Calculated properties

| Formula | Symmetry | Method | Remark | Energy of mixing from VCoSi and VCoGe in the F-43m structure [meV/atom] |
|---|---|---|---|---|
| Co$_2$V$_2$SiGe | P$\bar{4}$m2, #115 | SCAN | doubtful: it includes the strain energy of another functional's geometry | 0.177 |